Simulation summary

| crystal | space group | functional | result |
|---|---|---|---|
| Ba3In2O5F2 | I4/mmm, No. 139 | r2SCAN+rVV10 | density 6.38 g/cc; signed distance to the hull of all other phases (positive above) 10 meV/atom; cohesive energy Ec 5.18 eV per atom |
| AgSbTeO6 | Imma, No. 74 | r2SCAN | G-modulus 84 GPa; elastic modulus (E) 208 GPa |
| P2-type sodium cobalt oxide | - | r2SCAN | density 5.07 g/cc; signed distance to the hull of all other phases (positive above) 13 meV/atom; cohesive energy Ec 4.44 eV per atom |
| Cu2CdSiSe4 | Pmn21, No. 31 | an optimally tuned hybrid with spin-orbit coupling | computed energy gap 1.73 eV |